Computed values

## Ge3N4 (I-43d), neutral Ge vacancy, 28-atom cell
PBEsol results
average outward displacement of the defect's nearest neighbors: 0.013 Å
maximum displacement of a host atom from its unrelaxed position: 0.104 Å

## YGaAl6N8 (Pm, no. 6), Ga_Al× (site 1 of 6), 32 atoms/cell
PBEsol results
average outward displacement of the defect's nearest neighbors: 0.045 Å
maximum displacement of a host atom from its unrelaxed position: 0.064 Å

## Ta2WMoSe8 (Pmm2, no. 25), V_Se× (next to 2 Ta and 1 W), 24 atoms/cell
PBE+D3(BJ) results
average outward displacement of the defect's nearest neighbors: -0.136 Å
maximum displacement of a host atom from its unrelaxed position: 0.173 Å

## Si2CGe (P-4m2, no. 115), Ge_Si×, 32-atom supercell, -1% in-plane biaxial strain, (001)-oriented in the ordered crystal's frame
PBE results
average outward displacement of the defect's nearest neighbors: 0.083 Å
maximum displacement of a host atom from its unrelaxed position: 0.083 Å

## Ga3AlAs4 (P3m1, no. 156), V_As× (site 1 of 4), 32 atoms/cell
PBE results
average outward displacement of the defect's nearest neighbors: -0.155 Å
maximum displacement of a host atom from its unrelaxed position: 0.594 Å

## SnSi5Ge6 (Cm, no. 8), V_Si× (site 2 of 5), 36 atoms/cell
PBE results
average outward displacement of the defect's nearest neighbors: -0.108 Å
maximum displacement of a host atom from its unrelaxed position: 0.263 Å

## InGaSeTe (P3m1), neutral Se vacancy (next to 3 Ga), 32-atom cell
PBE+D3(BJ) results
average outward displacement of the defect's nearest neighbors: 0.509 Å
maximum displacement of a host atom from its unrelaxed position: 0.933 Å

## TiSn3S8 (R-3m), neutral Sn vacancy, 24-atom cell
PBE results
average outward displacement of the defect's nearest neighbors: -0.149 Å
maximum displacement of a host atom from its unrelaxed position: 0.896 Å

## WMo3S4Se4 (P3m1, no. 156), V_S× (site 1 of 4), 36 atoms/cell
PBE+D3(BJ) results
average outward displacement of the defect's nearest neighbors: -0.042 Å
maximum displacement of a host atom from its unrelaxed position: 0.043 Å

## SnGe3 (Fmm2, no. 42), Sn_Ge× (next to 2 Ge and 2 Sn), 32 atoms/cell
r²SCAN results
average outward displacement of the defect's nearest neighbors: 0.131 Å
maximum displacement of a host atom from its unrelaxed position: 0.155 Å

## In3GaSe2S2 (P3m1, no. 156), V_In× (next to 1 In and 3 Se), 32 atoms/cell
PBE+D3(BJ) results
average outward displacement of the defect's nearest neighbors: -0.791 Å
maximum displacement of a host atom from its unrelaxed position: 1.233 Å

## Cd3ZnS3Se (Ima2, no. 46), V_S× (site 2 of 2), 32 atoms/cell
PBEsol results
average outward displacement of the defect's nearest neighbors: -0.197 Å
maximum displacement of a host atom from its unrelaxed position: 0.712 Å

## Sc2InN3 (P-3m1), neutral N vacancy (next to 3 In and 3 Sc), 24-atom cell
PBEsol results
average outward displacement of the defect's nearest neighbors: 0.029 Å
maximum displacement of a host atom from its unrelaxed position: 0.085 Å

## HfSi3O8 (P2, no. 3), V_Si× (site 3 of 3), 24 atoms/cell
PBE results
average outward displacement of the defect's nearest neighbors: 0.187 Å
maximum displacement of a host atom from its unrelaxed position: 0.332 Å

## GeBiSbTe4 (C2/m, no. 12), V_Ge× (site 2 of 2), 42 atoms/cell
rVV10 results
average outward displacement of the defect's nearest neighbors: -0.012 Å
maximum displacement of a host atom from its unrelaxed position: 0.112 Å

## GaAlO3 (R32, no. 155), V_O× (site 2 of 2), 40 atoms/cell
PBE results
average outward displacement of the defect's nearest neighbors: -0.097 Å
maximum displacement of a host atom from its unrelaxed position: 0.341 Å

## In2PAs (P3m1, no. 156), V_In× (next to 1 As and 3 P), 36 atoms/cell
PBEsol results
average outward displacement of the defect's nearest neighbors: -0.265 Å
maximum displacement of a host atom from its unrelaxed position: 0.497 Å

## TiV3O8 (Cm, no. 8), Vac_V× (11-fold site), 36 atoms/cell
PBE results
remark: doubtful: the result may have an error that comes from the set-up or the analysis
average outward displacement of the defect's nearest neighbors: 0.076 Å

## Mg2TiGeO6 (R3, no. 146), Mg_Ti×, 40 atoms/cell
PBE results
average outward displacement of the defect's nearest neighbors: 0.082 Å
maximum displacement of a host atom from its unrelaxed position: 0.112 Å

## Sn2S3Se (Cm, no. 8), V_Se× (site 2 of 2), 24 atoms/cell
r2SCAN+D3(BJ) results
average outward displacement of the defect's nearest neighbors: 0.008 Å
maximum displacement of a host atom from its unrelaxed position: 0.667 Å

## cubic perovskite BaTiO3, V_O×, 40 atoms/cell
LDA results
average outward displacement of the defect's nearest neighbors: 0.117 Å
maximum displacement of a host atom from its unrelaxed position: 0.117 Å

## Sn4S7Se (R3m, no. 160), Se_Sn× (next to 6 S), 24 atoms/cell
PBE results
average outward displacement of the defect's nearest neighbors: -0.034 Å
maximum displacement of a host atom from its unrelaxed position: 0.042 Å

## LaYPt4Si4 (Cmmm), neutral Pt vacancy (site 1 of 2), 30-atom cell
PBEsol results
average outward displacement of the defect's nearest neighbors: -0.187 Å
maximum displacement of a host atom from its unrelaxed position: 0.228 Å

## Mg2Zn5O7 (R3m, no. 160), V_Zn× (site 3 of 5), 42 atoms/cell
r²SCAN results
average outward displacement of the defect's nearest neighbors: 0.221 Å
maximum displacement of a host atom from its unrelaxed position: 0.239 Å